DFT results

Ag2CaS2 (I4_1/amd) by HSE06 hybrid DFT -> theoretical least direct gap 2.67 eV
GaInAg2S4 (I-4), temperature: 300 by GGA-PBEsol -> lattice thermal conductivity in its best direction at 300 K by the Boltzmann equation in PBEsol 1.15 W/(m K), mean lattice thermal conductivity with one isotope of each element at 300 K by the Boltzmann equation in PBEsol 1.12 W/(m K), share of the heat-carrying phonons' scattering that is by four-phonon collisions at 300 K by the Boltzmann equation in PBEsol 34.2 %, free path beyond which half of the heat is carried at 300 K by the Boltzmann equation in PBEsol 24.8 nm, lattice thermal conductivity along a at 300 K by the Boltzmann equation in PBEsol 1.15 W/(m K), lattice thermal conductivity along b at 300 K by the Boltzmann equation in PBEsol 1.15 W/(m K)
Al3PdSc3Si2 (P-62m) by r2SCAN meta-GGA -> volume 17.1 Å³/atom
Ni4P3O12 (I-42d) by Boltzmann equation in r2SCAN+U (remark: without scattering by electrons or spins; metallic, and in good metals electrons carry most of the heat; the lattice part leaves out scattering by electrons, so may be too high) -> ratio of the best direction's lattice thermal conductivity to the worst's at 300 K by the Boltzmann equation in r2SCAN+U 1.57, lattice thermal conductivity in its worst direction at 300 K by the Boltzmann equation in r2SCAN+U 4.56 W/(m K), mean lattice thermal conductivity at 300 K by the Boltzmann equation in r2SCAN+U 6.30 W/(m K), mean lattice thermal conductivity in r2SCAN+U at 300 K in grains of 20 nm 2.56 W/(m K)
Sn2Ni2VSc (R3m) by r2SCAN meta-GGA -> net moment 0.00 μB/atom
ZnBaS2 (Pnma) by HSEsol -> theoretical band gap 2.76 eV
AlIn4CuSe8 (P-42m) by HSE06 hybrid DFT -> theoretical least direct gap 1.31 eV
Ra2MnO6H6 (P2_1/c) by r2SCAN+U -> net moment 0.00 μB/atom